gaseous AsH2(NiPr2) (name: (diisopropylamino)arsine) was studied in ωB97M-V//ωB97X-D3(BJ), where its nitrogen 2p content of the orbital vacated by vertical electron removal equals 70 %, its carbon 2p content of the orbital vacated by vertical electron removal equals 15 %, its hydrogen 1s content of the orbital vacated by vertical electron removal equals 9 % and its √⟨r²⟩ of the orbital emptied upon vertical ionization equals 1.7 angstrom. gaseous MgCl(NiPr2) (name: chloro(diisopropylamido)magnesium) was studied in ωB97M-V//ωB97X-D3(BJ), where its nitrogen 2p content of the orbital vacated by vertical electron removal equals 77 %, its hydrogen 1s content of the orbital vacated by vertical electron removal equals 10 %, its carbon 2p content of the orbital vacated by vertical electron removal equals 8 % and its √⟨r²⟩ of the orbital emptied upon vertical ionization equals 1.5 angstrom.